[GGA-PBEsol] otherwise unpassivated Si(001)-2×1 surface, band of the bend of SiH bonded to Ge and two Si (the higher in wavenumber of 2 such; one mode per cell) at the reacting site before the step H* + Cl* → HCl(g) (at the two atoms of one dimer (Si-H and Ge-Cl)), slab model with a cell area of 2.4 nm² (remark: not checked against measurements): absolute IR intensity A per cell (E-field perpendicular to the surface) = 0.0 km/mol
[GGA-PBEsol] a-SiO2 (4.1 OH/nm²), band of the Si-O stretch of OH bonded to Si (mixed with the motion of the slab's own bonds; the lower in wavenumber of 2 such; one mode per cell) at the reacting site before the step O-H* + O-SiMe2(NMe2)* → (O)2SiMe2* + HNMe2 (earlier: SiMe2(NMe2)2 binds at O-H and loses NMe2 as HNMe2), slab model with a cell area of 1.5 nm² (remark: not checked against measurements; one small patch, and a learned potential made the glass; rough, from few k-points): absolute IR intensity A per cell (E ∥ surface, both directions summed) = 370 km/mol
[GGA-PBEsol] β-Si3N4(0001) functionalized with NH2 at 6.0/nm² and NH at 6.0/nm², band of the Si-N stretch of NH2 bonded to Si (mixed with the motion of the slab's own bonds; 3 modes per cell) at the reacting site before the step N-H* + Hf(NMe2)4 → N-Hf(NMe2)3* + HNMe2, slab model with a cell area of 1.5 nm² (remark: not checked against measurements): absolute IR intensity A per cell (E-field perpendicular to the surface) = 45 km/mol
[GGA-PBEsol] hydroxylated m-HfO2(-111) surface (OH coverage: 2.3 nm⁻² terminal, 2.3 nm⁻² bridging), band of the skeletal bend at C bonded to Mo and O (mixed with the skeletal bend at Mo bonded to five C and O; the 2nd highest in wavenumber of 3 such; one mode per cell) at the reacting site after the step Mo(CO)6 → Mo(CO)5* + CO, slab model with a cell area of 1.3 nm² (remark: not checked against measurements; the product may have lower forms): absolute IR intensity A per cell (E-field perpendicular to the surface) = 0.7 km/mol
[r2SCAN+rVV10] Ge(100)-(2×1):H with one H bonded to each Ge of every dimer, band of the rock of CH3 bonded to N (the 3rd highest in wavenumber of 3 such; 6 modes per cell) at the reacting site after the step Ge-H* + Hf(NMe2)4 → Ge-Hf(NMe2)3* + HNMe2, slab model with a cell area of 1.3 nm² (remark: not checked against measurements; this method's intensities are noisy on Si and Ge, and weak ones by twofold or more; the product may have lower forms): absolute IR intensity A per cell (E-field perpendicular to the surface) = 5.8 km/mol